{"formula": "(101) face of alpha-cristobalite SiO₂ with 2.4 O-bound trimethylsilyl groups and 2.4 OH groups per square nanometre", "case": "C atom (bonded to 3 H and Ga; one of 3 alike) of intact adsorbed GaMe3, at a coverage of 0.61/nm²", "xc": "HSE06 ΔSCF on r2SCAN+rVV10 geometries", "remark": "its lab check passed, but had no case like this; one of several forms of this termination", "core-level C 1s binding energy (from the vacuum level of the adsorbate-free surface, calibrated to one measured line) [eV]": 288.09}
{"formula": "TS2 structure for aqueous-phase Si–O scission of Si(OH)₃-OSiH₃ (a molecular model of SiO₂) by the H₂F₃⁻ anion", "case": "3 further explicit waters, etchant at 1 mol/L, associative path; at this point: H transfer", "xc": "B3LYP-D4/C-PCM", "Si-O distance (bond to the leaving group) [Å]": 1.663, "magnitude of the imaginary frequency [cm-1]": 548}
{"formula": "Hf-alloyed SrTiO₃ perovskite with 1 Hf on the Ti sublattice per 4 formula units", "case": "monodomain (110) film commensurately strained to SrRuO₃, P1 phase, a ≤ b in pseudocubic notation, fixed-strain conditions at 0 K", "xc": "DFT (PBEsol)", "remark": "the same calculation in r2SCAN+rVV10 missed its lab check; a very soft mode makes the permittivity uncertain normal to the film; for one orientation of the dopants; the cell is polar, so this may be a frozen ferroelectric's response; omits the quantum motion that keeps real SrTiO3 non-polar", "lowest principal static permittivity": 71.2, "middle principal static permittivity": 81.8, "highest principal static permittivity": 125}
{"formula": "Cu self-diffusion along the Σ13 (320)[001] symmetric tilt grain boundary in fcc Cu", "xc": "DFT (r2SCAN)", "remark": "this method missed its lab check", "activation energy including any defect formation (along [001]) [eV]": 0.71}
{"formula": "180° domain wall on the (112̄0) plane in wurtzite Al₀.₇₅₀Yb₀.₂₅₀N", "case": "armchair IDB, one randomly generated alloy supercell, N = 240 sites", "xc": "r2SCAN+rVV10", "remark": "not checked against measurements", "wall energy [mJ/m²]": 260, "mean barrier for the wall to move one step, held flat [mJ/m²]": 192}
{"formula": "O on Bi's site in free-standing monolayer BiOCl", "xc": "hybrid DFT (HSE06)", "remark": "the defect holds the carrier little better than the perfect sheet does; one charge is never the lowest in HSE06 (negative U); such values missed their lab check", "transition level above valence band (+1/0) [eV]": 0.12, "transition level below conduction band (+1/0) [eV]": 3.65, "transition level relative to the vacuum level (+1/0) [eV]": -8.06}
{"formula": "AlN(10-10), with one F on each top Al and one H on each top N", "case": "band of the bend of NH bonded to three Al (12 modes per cell), cell area 0.9 nm²", "xc": "rev-vdW-DF2", "harmonic wavenumber (intensity-weighted mean) [cm-1]": 924}
{"formula": "Ti_Mo defect in a free-standing 2H-MoTe₂ monolayer", "xc": "hybrid DFT (HSE06)", "remark": "a charge is only barely stable", "most stable charge with Fermi level in mid gap [e]": -1, "highest stable charge [e]": 1, "lowest stable charge [e]": -2}
{"formula": "amorphous SiBCN containing 8 atomic percent hydrogen (modeled as Si₂₈B₂₄N₅₄C₈H₁₀)", "case": "reaction B-C + H2 → B-H + H-C of one molecule with one B-C bond, at one 1.57 Å bond picked as typical, with the attacked B bonded to 2 N and 1 C, and the leaving C to 2 B and 2 Si at angles of 108°, 113° and 114° to the bond, with the molecule beside it, before it reacts", "xc": "r2SCAN+rVV10", "remark": "the glass is a bond-switching model", "Bader charge of the attacked B [e]": 2.14, "Bader charge of the leaving C [e]": -2.71, "Bader charge of the molecule's attacking H [e]": -0.02, "Bader charge of the transferred H [e]": -0.01}
{"formula": "θ-CuGa₂", "xc": "hybrid DFT (HSE06)", "remark": "not checked against measurements", "product ρλ of resistivity and mean free path (constant mean free path, along a) [×10⁻¹⁶ Ω m²]": 8.95, "product ρλ of resistivity and mean free path (constant mean free path, along c) [×10⁻¹⁶ Ω m²]": 13.4, "product ρλ of resistivity and mean free path (constant mean free path, averaged over directions) [×10⁻¹⁶ Ω m²]": 10.1}
{"formula": "In-Ga-Zn oxide (amorphous, 3:1:1 metal atomic ratio)", "case": "Zn atom (neighbours O at 1.98, 2.00, 2.02, 2.08 and 2.11 Å; nearest metal Ga at 2.79 Å), pristine, quenched model 2", "xc": "r2SCAN ΔSCF", "remark": "not checked against measurements; a learned potential made the glass", "core-level Zn 2p binding-energy shift (relative to its element's mean in the defect-free film) [eV]": -0.18}
{"formula": "a (110) superlattice of rock-salt MgO and BeO", "case": "5 and 1 cation planes in turn, stress-free, space group Pm, pseudocubic axes a ≤ b", "xc": "DFT (PBEsol)", "remark": "the same calculation in PBEsol on the r2SCAN+rVV10 structure missed its lab check", "optical permittivity along a": 3.17, "optical permittivity along b": 3.17, "optical permittivity along c": 3.17}